Calculated properties

crystal	space group	case	functional	result
Na₂ZnBr₄	Pnma, orthorhombic	-	HSE	calculated least direct gap 5.06 eV; calculated band gap with spin-orbit coupling 4.89 eV; density 3.32 g/cm³; energy above competing phases -14 meV/atom
tetragonal silicon disulfide	I4̄2d, tetragonal	-	HSE06 with spin-orbit coupling	density-of-states mass of the n side's electrons 0.60 mₑ; calculated excess of its least direct gap over that gap 0.13 eV
Pr₅GeSi₂	I4/mcm, tetragonal	-	Meep, on r2SCAN	wire-grid extinction ratio at 365 nm 27.4 dB; wire-grid transmittance at 365 nm 65 %
Sr₃Tm₂Ge₃O₁₂ garnet	-	-	r²SCAN	shear modulus 61 GPa; Young's modulus 157 GPa
Ca₂ZnGe₂O₇	P4̄2₁m, tetragonal	-	HSE06 with spin-orbit coupling	calculated band gap 4.9 eV
Cu₂ZnSiSe₂S₂	P1, triclinic	-	r²SCAN	volume 19 Å³/atom
NdCoSi₃	I4mm, tetragonal	temperature: 300	PET-OMat, anharmonic (SCPH), static frequency at 300 K, on a structure that the potential relaxed and DFT didn't	static frequency of the lowest optical mode at Γ at 300 K by SCPH in a learned potential 132 cm⁻¹
Mg2HfZr2	I4/mmm	-	G0W0@r2SCAN	lifetime of electrons at 2 eV by G0W0 4.6 fs; inelastic mean free path of electrons at 2 eV by G0W0 1.6 nm; inelastic mean free path of electrons at 5 eV by G0W0 0.4 nm; lifetime of holes at 2 eV by G0W0 3.0 fs; inelastic mean free path of holes at 2 eV by G0W0 1.1 nm
TlIn₅S₇	P2₁/m, monoclinic	-	r2SCAN+rVV10	bulk modulus 50 GPa
Cs₂Te₃(110) surface	Cmc2₁, orthorhombic	-	r²SCAN	surface energy 0.1 J/m2
MgV4O10	P-1	-	r2SCAN+U	density 3.54 g/cm³; energy above competing phases 17 meV/atom
ZrTa₃N₆	P2₁/m, monoclinic	-	r²SCAN	ratio of the second-greatest to the greatest of the three principal plasma energies 0.57; share of sunlight that a flat surface absorbs 67 %; transmittance of daylight through a film 10 nm thick 53 %; plasmonic quality −ε1/ε2 at 633 nm 0.00; reflectance at 633 nm 29 %; contrast of the reflectance between polarisations at 633 nm 5 points
Y₂Mg₃	I4/mmm, tetragonal	-	G0W0@r2SCAN	lifetime of electrons at 2 eV by G0W0 3.4 fs; inelastic mean free path of electrons at 2 eV by G0W0 1.2 nm; inelastic mean free path of electrons at 5 eV by G0W0 0.4 nm; lifetime of holes at 2 eV by G0W0 2.8 fs; inelastic mean free path of holes at 2 eV by G0W0 1.6 nm
CaAlSiO₄F	C2/c, monoclinic	-	Boltzmann equation in the hybrid HSE06	share of the lattice thermal conductivity that is tunnelling between modes at 300 K by the Boltzmann equation in HSE06 9.29 %; ratio of the best direction's lattice thermal conductivity to the worst's at 300 K by the Boltzmann equation in HSE06 1.66; lattice thermal conductivity in its worst direction at 300 K by the Boltzmann equation in HSE06 5.43 W/(m K); mean width of the phonons, as a share of their frequency, at 300 K by the Boltzmann equation in HSE06 1.89 %; mean lattice thermal conductivity at 300 K by the Boltzmann equation in HSE06 7.10 W/(m K); mean lattice thermal conductivity in HSE06 at 300 K in grains of 20 nm 3.94 W/(m K)
CsAu₃Pb₄	P4/mmm, tetragonal	-	r²SCAN	magnetic moment 0.0 μB/atom
Zr₃GeN	Cmcm, orthorhombic	spin-orbit: if heavy	r²SCAN	resistivity at 300 K of a square wire 8 nm wide in r2SCAN, with any correction for spin-orbit coupling 28.6 μΩ cm